Calculated properties

Formula  Method  Remark  Result
Ni₃Sn₄(100)/ThOS(001) interface, lattice match 2  r²SCAN+rVV10  this method failed a lab check: work of separation  work of separation 1.47 J/m²
RbTmO₂(0001)/MgO(100) interface  r²SCAN+rVV10  -  work of separation 0.141 J/m²; shortest distance across 4.26 Å; interface dipole -0.374 eV
P4/mmm TiAlN2(110) [rock salt (100)] on P63/mmc Ru(10-10)  r²SCAN+rVV10  -  work of separation 2.86 J/m²; shortest distance across 2.31 Å; contact potential -2.37 eV
LaYO₃(100)/WSe₂(0001) interface  r²SCAN+rVV10  -  work of separation 0.446 J/m²; shortest distance across 3.03 Å; interface dipole -0.00335 eV
CsO(011)/CuGaS₂(101) interface  r²SCAN+rVV10  -  work of separation 0.468 J/m²; shortest distance across 1.92 Å; interface dipole -2.03 eV
Sb₂TeSe₂(0001)/GaAs(111)A interface, lattice match 2  r²SCAN+rVV10  -  work of separation 0.428 J/m²; shortest distance across 3.08 Å
Pnma PdSi(011) on R-3m Bi2Se3(0001)  r²SCAN+rVV10  this method failed a lab check: work of separation  work of separation 0.749 J/m²
PbI₂(0001) [4H polytype]/Si₃Ge(110) [diamond structure (100)] interface  r²SCAN+rVV10  -  work of separation 0.282 J/m²; shortest distance across 2.64 Å; interface dipole -0.0647 eV